Computed values

Formula & Space group & System & Theory & Remark & Result \\
\hline
rs-Al0.67Sc0.33N with 12.5 cation% Lu & - & zero pressure, one Al26Sc16Lu6N48 SQS & r2SCAN+rVV10 & not checked against measurements & lattice constant a 4.315 Å \\
Ru(CH2CHCHCH)* → Ru* + CH2CHCHCH* on the Ru(10-15) surface & - & - & rev-vdW-DF2 & this method puts whole depositions too far uphill & reaction energy (each species adsorbed separately) 0.41 eV \\
amorphous Si3N4 with 4.3 NH2 and 4.3 NH per nm² & - & Hf(NO3)4 adsorbed on a full inhibitor layer of acetylacetone (enol) (bound by Hacac + NH2* → C5H7O2* + NH3; 3.4 per nm²), 1.16 nm² cell & transition-state theory on r2SCAN+rVV10 & not checked against measurements; one patch of a glass that a learned potential made; the slab has a lower form; with estimated vibrations & Arrhenius activation energy of molecular desorption (250 °C) 1.58 eV; log10 of the prefactor of molecular desorption in s⁻¹ (250 °C) 20.5; log10 of the rate constant of molecular desorption in s⁻¹ (150 °C) 1.7; log10 of the rate constant of molecular desorption in s⁻¹ (250 °C) 5.3; log10 of the rate constant of molecular desorption in s⁻¹ (350 °C) 7.7 \\
polar o-ZrO2 co-doped with cation-site Y (6.25%) and anion-site F (3.12%) & - & unstressed, one Zr30Y2O62F2 SQS, uniform polarization inversion, SA-type oxygen displacement across the cation planes, Pbcm structure on the path & PBEsol & not checked against measurements & switching barrier 131.6 meV per formula unit; energy of the reversed state relative to the start, with the dopants left in place 0.0 meV per formula unit; spontaneous polarization (half the charge switched along c) 64.5 μC/cm² \\
gas-phase reaction AlMe2(NMe2) → AlMe2 + NMe2 & - & - & ωB97M-V//PBE0-D3(BJ) & not checked against measurements & bond dissociation enthalpy at 298 K 405.5 kJ/mol; Gibbs energy of reaction at 298 K and 1 bar 350 kJ/mol; Gibbs energy of reaction at 500 K and 1 bar 312 kJ/mol; Gibbs energy of reaction at 700 K and 1 bar 275 kJ/mol \\
P at the coincidence interface of Rh(111) with β-Si3N4(0001) & - & one solute atom per 1.56 nm², matched at 25:3 surface cells, rotated by 30°, Si3N4 strained by 2% and 2% & r2SCAN & not checked against measurements; an idealized interface, with no sites tried inside the Si3N4; the host has moments that may be an artifact; may not be fully relaxed; includes a transfer of charge that parted faces wouldn't have & free-surface segregation energy from a substitutional site in bulk Rh (negative if bound) (solute on the Si3N4 fracture surface) 0.13 eV \\
bond scission in CH2C* to give CH2* and C* on the RhSi(011) slab terminated by Si atoms (structure type MnP, bulk cell with b < a < c) & - & - & harmonic transition-state theory on r2SCAN+rVV10//rev-vdW-DF2 & the same calculation in rev-vdW-DF2 missed its lab check on barriers & log10 of the forward rate constant in s⁻¹ (200 °C) -10.3; log10 of the forward rate constant in s⁻¹ (300 °C) -6.2; log10 of the forward rate constant in s⁻¹ (400 °C) -3.3; log10 of the backward rate constant in s⁻¹ (300 °C, per site at unit coverages) 2.4 \\
hydroxylated m-ZrO2(-111) surface (4.5 bridging OH/nm²) & - & HfCl4 adsorbed on a full inhibitor layer of butanal (bound by butanal + H* → C4H9O*; 3.0 per nm²), less one molecule per cell,, 1.33 nm² supercell & optB88-vdW//r2SCAN+rVV10 & not checked against measurements; includes a rearrangement of the surface & molecular adsorption energy (negative if bound) -2.70 eV \\
unsupported (001) nanosheet comprising 6 cationic layers of antipolar Pbca-HfO2 & - & Miller indices based on a 10.0 × 5.2 × 5.0 Å unit cell, relaxed in-plane lattice constants, areas taken before relaxation, unpassivated & r2SCAN+rVV10 & not checked against measurements & mean bond length of O bound to 2 cations (at the surface) 1.97 Å; mean Bader charge of O bound to 2 cations (at the surface) -1.22 e; mean bond length of O bound to 3 cations (at the surface) 2.11 Å; mean Bader charge of O bound to 3 cations (at the surface) -1.30 e; mean bond length of O bound to 4 cations (at the surface) 2.18 Å; mean Bader charge of O bound to 4 cations (at the surface) -1.33 e \\
wurtzite Al0.83Sc0.17N with 4.17% Y on the cation sublattice & - & σ = 0, Al38Sc8Y2N48 SQS (one configuration), lowest path found for P reversal of 48 f.u., no constraint on the path & r2SCAN & not checked against measurements & switching barrier 70.5 meV per formula unit \\
SrAuSi3 & I4mm, No. 107 & at the r2SCAN equilibrium geometry & HSE06 + Boltzmann transport with a constant mean free path & not checked against measurements & transverse orbital magnetoresistance Δρ/ρ (averaged over three axes, with field times mean free path at 100 T nm) 1.2 %; transverse orbital magnetoresistance Δρ/ρ (averaged over three axes, with field times mean free path at 1000 T nm) 20 %; longitudinal orbital magnetoresistance Δρ/ρ (averaged over three axes, with field times mean free path at 100 T nm) 0.58 %; longitudinal orbital magnetoresistance Δρ/ρ (averaged over three axes, with field times mean free path at 1000 T nm) 4.4 % \\
Si2Cl6 adsorbed on the bare (110) facet of Ta & - & coverage 0.81 per nm², reacted: split into SiCl (on Ta), 5 × Cl (on Ta) and Si (on Ta), 1 Si-Si and 5 Si-Cl bonds opened & rev-vdW-DF2 & the same calculation in r2SCAN+rVV10 missed its lab check; other products may be lower & reactive adsorption energy from the gas (negative if exothermic) -10.31 eV \\
AlN(10-10) passivated with one NH2 group per top-layer Al and one H atom per top-layer N & - & reaction N-AlMeCl* + NH2 → N-AlCl(CH2)* + NH3 (hydrogen abstraction by a radical; following N-H* + AlMe2Cl → N-AlMeCl* + CH4; the grafted Al is bonded to one N and one NH2 of the surface), 0.93 nm² supercell & r2SCAN+rVV10 & charges from the smooth valence density & Bader charge of the reacting C atom at the transition state -0.74 e; Bader charge of the reacting H atom at the transition state 0.22 e; Bader charge of the reacting N atom at the transition state -0.99 e \\
adsorbate-free Cu(111) & - & surface Cu atom (bonded to 9 Cu, and to O of the adsorbate; 0.1 Å above the adsorbate-free surface's top heavy atom; one of 2 alike) beside intact adsorbed Si(nPr)(OMe)3, surface coverage 0.67 nm⁻² & RPBE ΔSCF on r2SCAN+rVV10 geometries & its lab check passed, but had no case like this & core-level Cu 2p3/2 binding energy (from the Fermi level, calibrated to one measured line) 932.47 eV; core-level Cu 2p3/2 binding-energy shift (relative to the substrate's own line) -0.34 eV \\
cleavage of gaseous (ZnCl2)2 into the monomer anion ZnCl2⁻ and a neutral ZnCl2 monomer upon electron capture & - & - & ωB97M-V//ωB97X-D3(BJ) & not checked against measurements & thermochemical threshold energy at 0 K -0.21 eV \\
first transition state in the aqueous cleavage of the Si-O bond of Si(OH)-O at a corner of the cube Si8O12, whose other corners bear H (a cluster model of SiO2) by H3PO4 & - & 3 further explicit waters, etchant at 1 mol/L, associative path; at this point: Si-O forms & ωB97M-V/SMD//B3LYP-D4 & - & Si-O Wiberg bond order (bond to the leaving group) 0.61; intrinsic atomic orbital charge on the central Si 1.90 e; intrinsic atomic orbital charge on the leaving O -1.02 e; Si-O Wiberg bond order (forming bond) 0.28 \\
diamond(100) slab with O surface coverage of 4.0 atoms per square nanometre, built from the bare (2×1) surface with symmetric dimers & - & removal of one surface atom as CO2(g), 1.01 nm² surface cell & r2SCAN+rVV10 & not checked against measurements; a rebuilt layer, which a real surface needn't reach; an upper bound; its electronic state is in doubt; r2SCAN+rVV10's magnetism here may be an artefact & removal energy (at the easiest site found, with any ligands taken from the surface) 1.55 eV \\
isolated neutral Hg–Hg atom pair & - & most stable electronic state found within the spin-unrestricted approach & scalar-relativistic r2SCAN & - & net number of unpaired spins (0.45 Å apart) 2; net number of unpaired spins (0.6 Å apart) 2; net number of unpaired spins (0.7 Å apart) 2; net number of unpaired spins (0.8 Å apart) 2; net number of unpaired spins (0.9 Å apart) 2; net number of unpaired spins (1 Å apart) 2 \\
Si & - & arsenic–platinum defect pair (AsSi–PtSi), charge -1, spin 1, about C3v symmetry, nucleus: Si with 4 Si at 2.36 Å, 5.93 Å from the atom with the most spin, mean of 6 alike & HSE06 & the ground state is unsure; sensitive to the k-mesh; the isotropic part lacks core polarization & principal ²⁹Si hyperfine value (smallest in size) -18.0 MHz; principal ²⁹Si hyperfine value (middle in size) -18.4 MHz; principal ²⁹Si hyperfine value (largest in size) -24.5 MHz \\
S–Lu pair (neutral atoms, isolated) & - & lowest-lying state found, central collision (b = 0), energy in the centre-of-mass frame & scalar-relativistic PBE0 & not checked against measurements & distance of closest approach (at 1 eV) 1.711 Å; distance of closest approach (at 3 eV) 1.657 Å; distance of closest approach (at 10 eV) 1.523 Å; distance of closest approach (at 30 eV) 1.313 Å; distance of closest approach (at 100 eV) 1.042 Å; distance of closest approach (at 300 eV) 0.807 Å \\
amorphous In-Ga-Zn-O (In:Ga:Zn = 3:1:2) & - & O atom (bonded to 3 In and 1 Zn at 1.96 to 2.31 Å), defect-free, melt-quenched sample 6 & HSE06 on r2SCAN geometries & such values missed their lab check; a learned potential made the glass & quadrupole coupling C_Q of ¹⁷O 2.53 MHz \\
O vacancy with added 2 H near the interface of nitrided SiO2 on the polar faces of 4H-SiC & - & 0.9 Å into the amorphous SiO2 from interface 1, the Si face, (0001), of 4H-SiC against nitrided SiO2 & HSE06 & one site in one model; the passivant doesn't stay bonded at the defect & net spin moment (charge state +3) 1 μB; largest Hirshfeld spin of one atom, on Si (charge state +3) 0.26 μB \\
(CH3)3CN* → CH3C(CH2)(CH3)N* + H* on Mo(110) precovered with 7.1 Cl/nm² & - & surface cell area 1.12 nm² & RPBE//rev-vdW-DF2 & not checked against measurements; the layer rearranges into a higher form than its reference, and a lower one may exist & reaction energy (each species adsorbed separately) 0.69 eV \\
one Pb atom on free-standing pristine monolayer 1H-MoS2 & - & - & HSE06+rVV10 on r2SCAN+rVV10 geometries & not checked against measurements; assumes that the spin changes freely & barrier to pass through the sheet from where it lands 6.46 eV \\